formula; space group; functional; result
RuCo4Si10; #139; DFT-r2SCAN; near-Fermi-level density of states (DOS, window half-width ≈ 0.4 eV) 0.368 states/eV per atom
SiSn; R-3m; PET-OMat-S (machine-learned potential); "G_Hill 20.54 GPa; aggregate Young's modulus Y (VRH) 53.88 GPa; single-crystal elastic constant C11 68.92 GPa; single-crystal elastic constant C12 32.84 GPa; single-crystal elastic constant C13 33.39 GPa; single-crystal elastic constant C33 97.61 GPa"